[HSE06 ΔSCF on r2SCAN+rVV10 geometries] bare monoclinic ZrO2(-111), surface Zr atom (bonded to 6 O, and to F of the adsorbate; 0.9 Å below the adsorbate-free surface's top heavy atom; one of 2 alike) beside intact adsorbed octafluorocyclobutane, coverage 0.75 per nm² (remark: its lab check passed, but had no case like this; less sure for a transition metal in a compound): Zr 3d5/2 chemical shift referenced to the substrate's own Zr 3d5/2 line = -0.04 eV
[RPBE ΔSCF on r2SCAN+rVV10 geometries] clean Al(111), Zr atom (bonded to 3 N and 5 C, and to Al of the surface) of intact adsorbed ZrCp(NMe2)3, surface concentration Γ = 0.91 nm⁻² (remark: not checked against measurements; partly dissociated, with a bond stretched by over 18%; less sure for a transition metal in a compound): core-level Zr 3d5/2 binding-energy shift (relative to Zr bonded to 3 N and 5 C in gaseous ZrCp(NMe2)3, after adding the adsorbate-free surface's work function) = -0.70 eV